Calculated properties

rSCAN predicts that Zr2CoNiPd2Ge3 [Amm2, orthorhombic] (remark: doubtful: it includes the strain energy of another functional's geometry) has a Zr2CoPd3Ge3–Zr2CoNi3Ge3 mixing energy (Amm2 endmembers as reference) of 13.69 meV/atom.